Simulation summary

Within DFT (PBEsol), InSn [P63/mmc] is found to have an elastic tensor component C13 of 41.65 GPa, an elastic tensor component C33 of 65.81 GPa, an elastic tensor component C44 of 14.71 GPa, a Poisson's ratio νH in the Hill approximation of 0.411, a polycrystalline P-wave velocity of 2.907 km/s and a vt (polycrystal) of 1.128 km/s.
SnSi3C4 [P3m1] was studied in GFN1-xTB (tight binding), where its cell volume per atom equals 11.7 A^3/atom.
Li2BiNbO6 [R-3] was studied in DFT (PBEsol), where its elastic tensor component C33 equals 207.2 GPa, its elastic tensor component C44 equals 90.54 GPa, its Poisson's ratio νH in the Hill approximation equals 0.247, its polycrystalline P-wave velocity equals 6.149 km/s, its vt (polycrystal) equals 3.564 km/s and its elastic-constant Debye temperature TD equals 526.3 K.
wurtzite MgO [P63mc] (biaxially strained by +2% in the (11-20) plane) was studied in PBE0@PBE, where its computed direct band gap equals 5.751 eV. In experiments on unstrained MgO (Fm-3m), the band gap is 8.0 eV (probably optical gap).